1. PtPdZn4 [C2/m, no. 12]: PBEsol θD^el 291.7 K
2. Cd2HgS2Se [Cmc21, no. 36]: PBEsol θD^el 184.1 K
3. ZrTiNi2Ge2 [R3m, no. 160]: PBEsol θD^el 463.4 K
4. ZrTi3Nb3 [P21/m, no. 11]: PBEsol θD^el 241.0 K
5. MgCd2ZnS3Te [Pm, no. 6]: r2SCAN θD^el 238.3 K
6. La2AsSe [P4/mmm, no. 123]: PBEsol θD^el 278.2 K
7. Sc3GaO [Pmmm, no. 47]: PBEsol θD^el 406.4 K
8. Al2PAs [I-42d, no. 122]: r2SCAN θD^el 472.7 K
9. Ti3AlO [Cmcm, no. 63]: PBEsol θD^el 602.0 K
10. PdFe5Pt [Cm, no. 8]: SevenNet-0 (machine-learned potential) θD^el 322.6 K
11. ZnCd4S2Te3 [Cm, no. 8]: PET-OMat-S (machine-learned potential) θD^el 189.0 K
12. Ag2In2SSe3 [C2, no. 5]: PBEsol θD^el 182.3 K
13. Al5PNAsSb2 [Cm, no. 8]: SevenNet-0 (machine-learned potential) θD^el 300.1 K
14. Ba2SrLa4O9 [R3, no. 146]: MACE-MPA-0 (machine-learned potential) θD^el 281.1 K
15. LuHOSe [P21/m]: PBEsol θD^el 266.7 K
16. In3Ga2As5 [C2]: MACE-MPA-0 (machine-learned potential) θD^el 237.6 K
17. Hf2Pd2Au [Cmcm, no. 63]: PBEsol θD^el 257.5 K
18. GaAlNAs [P2221, no. 17]: PET-OMAD-S (machine-learned potential) θD^el 433.4 K
19. Ti5C2N3 [Immm]: r2SCAN θD^el 977.6 K
20. ScAg8Zn2 [C2/m, no. 12]: PBEsol θD^el 255.5 K
21. Na4In3RhSe8 [R-3m, no. 166]: PBEsol θD^el 256.8 K
22. Au3Ag4 [Immm, no. 71]: PBEsol θD^el 204.7 K
23. La2ScAg [P4mm]: PBEsol θD^el 202.5 K
24. LaFe2AsN [Cmcm, no. 63]: PBEsol θD^el 459.3 K